With r2SCAN+rVV10, we obtain for one Au adatom on the clean monoclinic ZrO2(-111) surface a distance to the closest O atom at the transition state for the easiest surface hop of 2.46 Å, a height h at the TS of the most favorable hop, above the top atom of the clean surface of 1.35 Å, a net atomic charge from Bader analysis at the saddle of the easiest hop of -0.06 e and an adatom local spin magnetic moment, magnitude, by Hirshfeld analysis at the saddle of the minimum-barrier hop of 0.72 Bohr magnetons.
Calculations on an individual H atom on an uncovered MgO(100) substrate with r2SCAN+rVV10 yield a distance to the closest O atom at the transition state for the easiest surface hop of 1.40 Å, a height h at the TS of the most favorable hop, above the top atom of the clean surface of 1.38 Å, a net atomic charge from Bader analysis at the saddle of the easiest hop of -0.17 e and an adatom local spin magnetic moment, magnitude, by Hirshfeld analysis at the saddle of the minimum-barrier hop of 0.42 Bohr magnetons.